r²SCAN gives an O atom (bonded to 2 Ga and 1 Zn; to 2 Ga and 2 Zn without the defect; 1.77 Å from the defect) at interstitial H (charge +1; as a hydroxyl; nearest metals Ga at 2.3 Å, Ga at 2.3 Å, Zn at 2.4 Å, Ga at 2.7 Å and Zn at 3.0 Å) in amorphous Ga-Zn-O with Ga:Zn = 1:1 (remark: such values missed their lab check; a learned potential made the glass; includes a lasting rearrangement of the glass) a ¹⁷O QCC (C_Q) of 4.53 MHz and an EFG tensor asymmetry of 0.70.
r²SCAN gives O diffusion along the Σ9 (111)/(-1-15)[1-10] asymmetric tilt grain boundary in fcc Cu (remark: this method missed its lab check) an Em of interstitial O along [1-10] of 0.21 eV and an Em of interstitial O along [11-2] of 1.54 eV.